Calculated properties

Mg4ZrSnO8 in #10 by PBEsol (remark: doubtful) → hole effective mass (harmonic mean over directions) 1.449 m_e
FrScO2 in #122 by r2SCAN → hole effective mass (harmonic mean over directions) 1.708 m_e, polycrystalline shear modulus in the Voigt-Reuss-Hill approximation 15.08 GPa, VRH Young's modulus 41.17 GPa, elastic stiffness constant C11 93.01 GPa, elastic stiffness constant C12 26.33 GPa
Cu2ThBr6 in #162 by SCAN (remark: doubtful) → hole effective mass (harmonic mean over directions) 1.966 m_e
SrScAgSe3 in Cmcm by PBEsol → hole effective mass (harmonic mean over directions) 0.346 m_e, polycrystalline shear modulus in the Voigt-Reuss-Hill approximation 25.19 GPa, VRH Young's modulus 65.46 GPa, νH 0.299, polycrystalline longitudinal sound velocity 3.920 km/s
ordered Hg0.5Zn0.5Se in #115 by r2SCAN → hole effective mass (harmonic mean over directions) 0.094 m_e
BaAlSnH in #156 by r2SCAN (remark: doubtful: two programs disagree under PBEsol) → hole effective mass (harmonic mean over directions) 0.226 m_e
RbHgBiCl6 in #149 by LAK (remark: doubtful) → hole effective mass (harmonic mean over directions) 8.217 m_e
Sr3Sn2O7 in #65 by PBEsol → hole effective mass (harmonic mean over directions) 1.057 m_e
BaSr3O3 in #160 by TM → hole effective mass (harmonic mean over directions) 1.247 m_e
Rb3Cr3Se2S4 in #1 by PBEsol (remark: doubtful) → hole effective mass (harmonic mean over directions) 1.749 m_e
Cd3Hg2S3Se2 in #160 by HLE17 → hole effective mass (harmonic mean over directions) 0.281 m_e
Sc2SiO5 in #141 by mBJ → hole effective mass (harmonic mean over directions) 2.063 m_e
La4Te2Se2H3F in #8 by LDA → hole effective mass (harmonic mean over directions) 2.865 m_e
Ca3BSbO3 in #194 by LDA → hole effective mass (harmonic mean over directions) 0.591 m_e
SrAl2C2 in P-3m1 by r2SCAN → hole effective mass (harmonic mean over directions) 0.458 m_e
NaCu2PSe4 in #121 by r2SCAN → hole effective mass (harmonic mean over directions) 0.764 m_e
Ca2AlTaO6 in R-3 by r2SCAN (remark: doubtful) → hole effective mass (harmonic mean over directions) 2.854 m_e
Cs6H4IBr in #12 by AM05 (remark: doubtful) → hole effective mass (harmonic mean over directions) 1.377 m_e
ordered Cs0.75Na0.25Au in #221 by r2SCAN → hole effective mass (harmonic mean over directions) 0.481 m_e
Sb4Se4I3Cl in #8 by r2SCAN+D3(BJ) → hole effective mass (harmonic mean over directions) 0.927 m_e, highest phonon frequency at q = 0 for the cell used in the calculation 212.6 cm^-1, mixing energy relative to SbSeCl and SbSeI in the R-3m structure 3.458 meV atom⁻¹
LiAgGa2Se4 in #82 by N12 → hole effective mass (harmonic mean over directions) 0.413 m_e, polycrystalline shear modulus in the Voigt-Reuss-Hill approximation 19.10 GPa, VRH Young's modulus 50.24 GPa, highest phonon frequency at q = 0 for the cell used in the calculation 315.3 cm^-1, mixing energy relative to AgGaSe2 and LiGaSe2 in the I-42d structure -1.824 meV atom⁻¹, νH 0.316
H4SnNBr3 in #146 by GAM → hole effective mass (harmonic mean over directions) 0.562 m_e, polycrystalline shear modulus in the Voigt-Reuss-Hill approximation 3.30 GPa, VRH Young's modulus 8.99 GPa, elastic stiffness constant C11 18.09 GPa, elastic stiffness constant C12 11.34 GPa
ZrSiC2 in #186 by PBEsol → hole effective mass (harmonic mean over directions) 0.742 m_e
Pb2Ag2SeTeF2 in #99 by TASK (remark: doubtful) → hole effective mass (harmonic mean over directions) 0.408 m_e